Crystal; System; Theory; Remark; Result
ferroelectric orthorhombic HfO2; indium incorporated on the hafnium sublattice, net magnetization 2 μB (q = +1), 1 μB (q = 0); HISS; "the same atoms are lower as another defect; the host itself traps this carrier about as well; this method missed its lab check"; "trap level Et − Ev (0/+) 1.00 eV; trap depth Ec − Et (0/+) 5.97 eV"
α-cristobalite SiO2(101) with 4.9 single silanols per nm²; "reaction O-Cu(hfac)* + H2 → O-CuH* + Hhfac (co-reactant's ligand exchange; following O-H* + Cu(hfac)2 → O-Cu(hfac)* + Hhfac; the grafted Cu is bonded to one O of the surface), 1.63 nm² cell"; r2SCAN+rVV10; -; Bader atomic charge Q(Cu) of the reacting atom in the transition-state structure 1.13 e